DFT results

Crystal, Space group, System, Theory, Remark, Result
gas-phase dissociation CF2ICF2I⁻ (in loosely held pieces) → CF2ICFI⁻ (as loosely held pieces) + F, -, "parent molecule: tetrafluoro-1,2-diiodoethane", ωB97M-V//ωB97X-D3(BJ), not checked against measurements, fragmentation energy at 0 K 3.55 eV
BH2OC(CH3)(CHC(CH3)(O)) surface species on Ir(211), -, -, rev-vdW-DF2, "a bond is so stretched that an adsorbate may be little more than its pieces; some starts fell apart, so it may be short-lived", maximum O-C bond length within the adsorbate 1.41 angstrom; longest C–C bond in the adsorbed species 1.50 angstrom
solid Zr(C11H23N2)(C5Me5)(Me)2 (C11H23N2 has SMILES CCN=C([N-]C(C)(C)C)C(C)(C)C), -, "molecular crystal, space group P21/c, 4 formula units per primitive cell, an ordered model of a disordered crystal", r²SCAN-D4//rev-vdW-DF2, the same calculation in rev-vdW-DF2 missed its lab check on differences between like compounds, "static-lattice sublimation energy 116.3 kJ mol⁻¹; enthalpy of sublimation at 298 K, estimated as the static sublimation energy minus 2RT 111.4 kJ mol⁻¹; D4 term of the sublimation energy excluding zero-point and thermal effects 81.6 kJ mol⁻¹"
TaMoN, "P4/nmm, No. 129", -, r2SCAN meta-GGA, not checked against measurements; the lattice has imaginary phonons at 295 K in one or more functionals, "combined area of the spin-up and spin-down Fermi surfaces 23.2 Å⁻²; average Fermi velocity 8.22 ×10⁵ m/s; electronic density of states at the Fermi energy, N(E_F) 0.231 states/(eV atom)"
V_O-2H complex in a-InZnO with In:Zn = 1:5, -, "sample size 6 (sites that can act as electron traps), Fermi level at E_C", DD-PBE0, a learned potential made the glass; not checked against measurements, fraction of sites where charge state +2 has the lowest formation energy 100 %
glassy InGaZnO4, -, "Ga atom (bonded to 4 O; 3.40 Å from the defect) at interstitial H (charge -1; as H on metal; nearest metals In at 1.9 Å, In at 2.2 Å, Ga at 2.6 Å, Ga at 2.6 Å and Zn at 2.8 Å)", LAK on r²SCAN geometries, "such values missed their lab check; a learned potential made the glass; usually not the lowest form at this charge; the sign means little, as η is near 1", C_Q(⁷¹Ga) -20.4 MHz
β-silicon nitride, "P6_3/m, No. 176", "Ta at an interstitial site, charge +3, spin 1, about S6 symmetry, nucleus: Ta with 6 N at 2.34 Å, part of the defect and with the most spin", PBEsol on HSE06 geometries, "transition-metal guests' couplings missed their lab check; the orbital term is left out, and may be large; the isotropic part lacks core polarization", dipolar hyperfine coupling constant of ¹⁸¹Ta (T in A∥ = a_iso + 2T) -0.33 MHz
α-germanium, -, "substitutional Cd, -2 charge state, 1 × 10²⁰ defects per cm³, excluding phonon scattering by free carriers", HSE06 (partly with r²SCAN force constants) + T-matrix and Boltzmann transport, the same calculation in r2SCAN missed its lab check on dopants that give free carriers, κ_lat at room temperature with the defects modeled as pure mass disorder 60.0 W m-1 K-1; LTC at room temperature with the defect modelled solely by changes in interatomic force constants 42.9 W m-1 K-1
"amorphous Si2N2O (1.7 NH2/nm², 3.4 OH/nm², 3.4 NH/nm²)", -, "reaction O-H* + BCl3 → O-BCl2* + HCl, A = 1.18 nm², P = 10 Pa", transition-state theory on optB88-vdW//r²SCAN+rVV10, "r2SCAN+rVV10 missed its lab check on sticking probabilities; a lower path may exist; a proton moves first, over the path's highest saddle; includes a surface proton's move; its edge-sharing tetrahedra may be unusually reactive; one patch of a glass that a learned potential made; the adsorbed by-product has given its proton to another atom; the slab has a lower form", "log10 of the net turnover frequency in s⁻¹ at 150 °C, neglecting competing reactions 4.4; log10 of the net turnover frequency in s⁻¹ at 250 °C, neglecting competing reactions 4.3; log10 of the net turnover frequency in s⁻¹ at 350 °C, neglecting competing reactions 4.3; log10 of the net turnover frequency in s⁻¹ at 450 °C, neglecting competing reactions 4.2"
Sb on Se's site in free-standing monolayer 1T-PtSe2, -, -, HSE06 hybrid DFT, a charge is only barely stable; such values missed their lab check, trap level E_t − E_v (+1/0) 0.09 eV; trap depth E_c − E_t (+1/0) 1.89 eV; (+1/0) charge transition level relative to the vacuum level -6.04 eV
amorphous Ta2O5 with 4.7 OH/nm², -, "reaction O-H* + Ru(tmm)(CO)3 → O-Ru(CO)3(tmm·H)* (Ru(tmm)(CO)3 = tricarbonyl(trimethylenemethane)ruthenium) at a full inhibitor layer of (dimethylamino)trimethylsilane (bound by SiMe3(NMe2) + H* → SiC3H9* + C2H7N; 3.9 per nm²), A = 1.27 nm², P = 10 Pa", transition-state theory on optB88-vdW//r²SCAN+rVV10, "not checked against measurements; a structure isn't fully relaxed; from a constrained structure, not a true saddle; one patch of a glass that a learned potential made; the slab has a lower form; with estimated vibrations", log10 of the rate constant from the adsorbed state in s⁻¹ at 250 °C -45.9
gas-phase reaction PdCp(allyl) + H2O → Pd(allyl)(OH) + CpH, -, -, r²SCAN-D4//PBE0-D3(BJ), not checked against measurements, "reaction enthalpy change, ΔH_rxn (298 K) 122.1 kJ mol⁻¹"
"scission of the Si–N bond in a corner Si(OH)-NH moiety of the Si4(NH)6 cage, a molecular model of silicon nitride with H substituents at the remaining corners, by HF in an aqueous medium", -, "3 additional explicit water molecules, 1 M etchant, associative mechanism", PBE0-D3(BJ)/SMD//B3LYP-D4, this method missed its lab check; the change with temperature is unreliable; ωB97M-V's Si-N barriers are far below those from measured etch rates, "log10 k (Eyring, per bond, k in s⁻¹, 80 °C, 1 M etchant) 9.2"
one Al atom on free-standing single-layer 1H-MoS2 with 3 vacant S columns around one ring, -, -, rev-vdW-DF2 on r²SCAN+rVV10 geometries, the same calculation in r2SCAN+rVV10 missed its lab check, "binding energy at the global-minimum site with respect to the free atom, positive if bound 3.99 eV; ΔE_TS for atom permeation, referenced to the gas-phase atom -2.79 eV; energy of the lowest-energy site referenced to the adatom on the pristine sheet -2.49 eV; energy relative to an adatom on the pristine sheet at the transition state for passing through -1.30 eV"
the reaction Ni(Cp)* → Ni(cyclo[CCHCHCHCH])* + H* on Al/Ni-terminated NiAl(110) precovered with 3.2 I per nm², -, 0.94 nm² cell, rev-vdW-DF2, this method puts whole depositions too far uphill, reaction energy at infinite separation of the adsorbed species 0.95 eV
CsCl-type LiHg, -, r2SCAN-relaxed structure, r2SCAN meta-GGA, -, "ρ₀ × λ, isotropic constant electron mean free path 9.14 ×10⁻¹⁶ Ω m²"
unpassivated clean InN(10-10) surface, -, "reaction Mg (adatom) + In (top layer) → Mg (top layer) + In (adatom) (an adatom's exchange into the top layer), 1.61 nm² surface cell", transition-state theory on rev-vdW-DF2//r²SCAN+rVV10, not checked against measurements, log10 of k in 1/s for the activated step at a temperature of 400 °C 6.7; log10 of k in 1/s for the activated step at a temperature of 550 °C 7.8; log10 of k in 1/s for the activated step at a temperature of 700 °C 8.6
reaction MoO(PhMe)* → Mo(PhMe)* + O* on Mo(110), -, -, harmonic transition-state theory on rev-vdW-DF2, this method missed its lab check on barriers; the saddle has no imaginary mode on a rigid slab, "200 °C forward rate constant, log10(k/s⁻¹) 4.5; 300 °C forward rate constant, log10(k/s⁻¹) 6.0; 400 °C forward rate constant, log10(k/s⁻¹) 7.1; log10 of the reverse rate coefficient in s⁻¹ per surface site at 300 °C, for unit coverages of the reacting species 4.7"
clean Cu(111), -, "etch step CCl4(g) → CCl3 (on 3 Cu) + Cl (on 3 Cu), where the CCl3 is held only through its Cl, with no bond from its C to the surface (CCl4 breaking its C-Cl bond), 0.88 nm² surface cell", rev-vdW-DF2//r²SCAN+rVV10, not checked against measurements; a far lower form of the product probably exists, activation barrier in the reverse direction 0.93 eV
gas-phase dissociative electron attachment e⁻ + Se(vinyl) → Se⁻ + C2H3, -, -, PBE0-D3(BJ)//ωB97X-D3(BJ), not checked against measurements, thermochemical threshold E_th(0 K) 1.28 eV
hexagonal vanadium disilicide, -, r2SCAN-relaxed structure, DFT (PBEsol), -, "resistivity–mean free path product for transport along a, constant-λ approximation 17.2 ×10⁻¹⁶ Ω m²; resistivity–mean free path product for transport along c, constant-λ approximation 15.4 ×10⁻¹⁶ Ω m²; constant-mean-free-path ρλ (harmonic mean over the three principal axes) 16.6 ×10⁻¹⁶ Ω m²"
4H-silicon carbide, "P6_3mc, No. 186", "missing Si atom adjacent to H at an interstitial site, 4H polytype, charge -1, spin 1, on the hexagonal site of Si, about C3v symmetry, nucleus: C with 3 Si at 1.83 Å, with the most spin, mean of 3 alike", HSE06 hybrid DFT, -, smallest-magnitude principal component of the carbon-13 HFC tensor 35.6 MHz; A(¹³C) principal value (second largest in magnitude) 36.4 MHz; ¹³C hyperfine tensor eigenvalue with the largest absolute value 106 MHz; core-polarization contribution to the ¹³C isotropic hyperfine coupling constant -26.6 MHz
gas-phase reaction Al(CH3CH(CH3)O)(CH3)2 + Si(CH3)(OSiH3)3 → Al(CH3)3 + Si(OSiH3)3(OCH(CH3)2), -, second reactant: a molecular model of a methyl; surface modeled: a low-k organosilicate, PBE0-D3(BJ)//ωB97X-D3(BJ), not checked against measurements, enthalpy change from reactants to products at 298 K 33.4 kJ mol⁻¹
the gas-phase dissociative electron attachment e⁻ + HfCl3(OH) → HfCl2(OH)⁻ + Cl, -, -, ωB97M-V//ωB97X-D3(BJ), not checked against measurements, thermochemical threshold E_th(0 K) 4.23 eV